First-principles data

| crystal | system | theory | remark | intrinsic coercive field from the maximum slope of the switching path, forward [MV/cm] | ideal coercive field from the steepest point of the switching energy profile, backward [MV/cm] |
|---|---|---|---|---|---|
| wurtzite AlN with Hf on 2.08% of the cation sites and C on 2.08% of the anion sites | stress-free, one quasi-random Al47HfCN47 cell, uniform polarization reversal through the layered hexagonal structure | GGA-PBEsol | the same calculation in r2SCAN+rVV10 missed its lab check; real films switch at far lower fields | 26.3 | 25.5 |
| polar orthorhombic (Pca21) HfO2 with La on 6.25% of the cation sites and Ta on 6.25% of the cation sites | (001) film at +2% biaxial strain, one quasi-random Hf28La2Ta2O64 cell, uniform polarization reversal with oxygen crossing the cation planes, through Pbcm | GGA-PBEsol | the same calculation in r2SCAN+rVV10 missed its lab check; real films switch at far lower fields | 16.8 | 17.0 |
| polar orthorhombic (Pca21) Hf0.75Zr0.25O2 with Ge on 3.12% of the cation sites | stress-free, one quasi-random Hf23Zr8GeO64 cell, uniform polarization reversal with the polar and spacer layers swapping roles | DFT-LDA | the same calculation in r2SCAN+rVV10 missed its lab check; another path to the same state is lower; real films switch at far lower fields | 19.0 | 19.1 |
| polar orthorhombic (Pca21) HfO2 with S on 6.25% of the anion sites | stress-free, Hf32O60S4 cell, uniform polarization reversal with the polar and spacer layers swapping roles | GGA-PBEsol | the same calculation in r2SCAN+rVV10 missed its lab check; real films switch at far lower fields | 14.9 | 15.1 |
| Pca2₁ HfO2 with 6.25% Mg on cation sites, compensated by vacancies on 3.12% of O sites | (001) film with εxx = εyy = -2% in the film plane, one Hf30Mg2O62 SQS supercell, all polar units switched together via the tetragonal phase | r2SCAN+rVV10 | this method missed its lab check; the tetragonal structure is distorted; real films switch at far lower fields | 14.8 | 13.1 |
| wz-ZnO:Na,Sc with 8.33% Na and 8.33% Sc as percentages of all cation sites | stress-free, one Zn40Na4Sc4O48 SQS, homogeneous ferroelectric reversal along the path through the layered-hexagonal nonpolar reference | GGA-PBEsol | the same calculation in r2SCAN+rVV10 missed its lab check; real films switch at far lower fields | 11.7 | 8.8 |
| polar o-HfO2 co-doped on the cation sublattice with Si (3.12%) and Sn (3.12%) | zero external stress, single Hf30SiSnO64 SQS cell, concerted ferroelectric switching by O migration across the cation layers via Pbcm | GGA-PBEsol | the same calculation in r2SCAN+rVV10 missed its lab check; real films switch at far lower fields | 20.4 | 20.1 |
| Pca2₁ Hf0.75Zr0.25O2 with 12.5% Sc on cation sites, compensated by vacancies on 3.12% of O sites | stress-free cell, one SQS of composition Hf21Zr7Sc4O62, uniform +P to -P reversal, polar ↔ spacer layers | r²SCAN | the same calculation in r2SCAN+rVV10 missed its lab check; real films switch at far lower fields | 6.9 | 5.5 |
| polar orthorhombic (Pca21) ZrO2 with Ge on 3.12% of the cation sites and Ce on 3.12% of the cation sites | stress-free, one quasi-random Zr30GeCeO64 cell, uniform polarization reversal with the polar and spacer layers swapping roles | r2SCAN+rVV10 | this method missed its lab check; real films switch at far lower fields | 8.0 | 6.5 |
| polar Pca2₁ phase of ZrO2 with 6.25 cat.% Sn | biaxially strained (0%) (111) film, single Zr30Sn2O64 SQS, coherent polarization reversal by exchange of the polar and nonpolar spacer layers | DFT-LDA | the same calculation in r2SCAN+rVV10 missed its lab check; real films switch at far lower fields | 10.3 | 10.3 |
| wurtzite AlN with Zn on 8.33% of the cation sites and Ti on 8.33% of the cation sites | (0001) film at 0% biaxial strain, one quasi-random Al40Zn4Ti4N48 cell, uniform polarization reversal through the layered hexagonal structure | DFT-LDA | the same calculation in r2SCAN+rVV10 missed its lab check; real films switch at far lower fields | 29.5 | 29.0 |
| Pca2₁ Hf0.5Zr0.5O2 with 3.12% Sr on cation sites, compensated by vacancies on 1.56% of O sites | biaxially strained (+1%) (001) film, single Zr16Hf15SrO63 SQS, coherent polarization reversal by exchange of the polar and nonpolar spacer layers | GGA-PBEsol | the same calculation in r2SCAN+rVV10 missed its lab check; real films switch at far lower fields | 23.0 | 12.4 |